methylated amorphous SiO2 with 2.8 Si-CH3/nm² and 1.4 OH/nm² (model of SiOCH), reaction O-[C3H9Si]* + TaCl5 → O-TaCl4* + [C3H9Si]Cl at a full inhibitor layer of (dimethylamino)trimethylsilane (bound by SiMe3(NMe2) + H* → SiC3H9* + C2H7N; 0.7 per nm²), 1.45 nm² slab cell, gas phase at 10 Pa by transition-state theory on r2SCAN+rVV10 (remark: not checked against measurements; one patch of a glass that a learned potential made; the slab may have a lower form; with estimated vibrations) -> Arrhenius activation energy of the surface reaction starting from the adsorbed state at 400 °C 1.62 eV, log10 of the pre-exponential factor for the reaction from the adsorbed state in s⁻¹ at 400 °C 12.2, log10[k(400 °C)/s⁻¹] for the adsorbed precursor state reacting 0.0, log10 of the backward rate constant (s⁻¹) at 400 °C -1.5, log10 γ (γ = reaction probability per collision) at 400 °C -13.9
gaseous WCp2 by ωB97X-D3(BJ) -> electric dipole moment 0.37 D